formula & case & theory & remark & core-level Rh 3d5/2 binding energy (from the Fermi level, calibrated to one measured line) [eV] & core-level Rh 3d5/2 binding-energy shift (relative to the substrate's own line) [eV] \\
\hline
pristine Rh(111) & surface Rh atom (bonded to 9 Rh, and to S of the adsorbate; 0.1 Å above the adsorbate-free surface's top heavy atom; one of 2 alike) beside intact adsorbed H2S, coverage 1.01 × 10¹⁴ cm⁻² & RPBE ΔSCF on r²SCAN+rVV10 geometries & at best metastable, as a reacted form is lower & 307.05 & -0.17 \\